Computed values

Calculations on a neutral Al vacancy (next to 6 Al, 3 Cu, 2 Ni and 3 Pt) in PtNiCuAl3 [P3m1] (36-atom host supercell) with HISS yield a DOS within ~0.4 eV of E_F of 0.180 states/eV per atom.

Calculations on a neutral Pt-on-Mn antisite in Mn2PtNi5 [Pbam] (32-atom cell) with DFT (r2SCAN) yield a DOS within ~0.4 eV of E_F of 0.647 states/eV per atom, a spin polarisation in the vicinity of the Fermi level of -40.28 %, a net spin magnetic moment per cell of 42.1 μB and a largest on-site spin moment of 3.775 μB.

With DFT (r2SCAN), we obtain for Cs6K4CuAgSb4 [P2/m] an atomic volume of 41.1 Å³ per atom.

Calculations on NaLiScSbS4 [P2/m] with RS-DDH yield a calculated electronic band gap of 2.08 eV.

Calculations on M'-type GdTaO4 with HISS yield a calculated widest gap in the density of states around E_F of 6.576 eV, a calculated energy gap between occupied and unoccupied states of 6.576 eV and a largest on-site spin moment of 6.936 μB.

Calculations on a neutral Y vacancy in La3YGa4 [P4/mmm] (32-site supercell, all Δμ = 0 relative to the elemental phases) with DFT (LDA) (remark: doubtful: it includes the strain energy of another functional's geometry) yield a formation energy E_f of 2.89 eV.

Calculations on Te replacing Se in CeSeH [P63/mmc] (site fraction 1/8) with DFT (r2SCAN) yield a net spin magnetic moment per cell of 7.999 μB and a largest on-site spin moment of 0.969 μB.

Calculations on the Zr2Ti2C3 (001) surface [C2/m] (5.3 Å thick film) with DFT (PBEsol) yield a specific surface energy of 2.24 J m⁻².